Simulation summary

When migration of the fluorine interstitial in carbon in Fd-3m (path: the lowest for long-range travel, charge -1) is calculated with r2SCAN meta-GGA (remark: depends on the cell's size; a rival form or path lies close; this method missed its lab check), the activation energy for migration under hydrostatic strain, volume change -1.5% is 0.696 eV, the activation energy for migration under hydrostatic strain, volume change +1.5% is 0.761 eV, the migration energy at -2% biaxial strain in the (001) plane for the most favorable orientation is 0.608 eV, the migration energy at +2% biaxial strain in the (001) plane for the most favorable orientation is 0.786 eV and the migration energy at -1% strain under uniaxial stress along [110], most favorable orientation is 0.719 eV.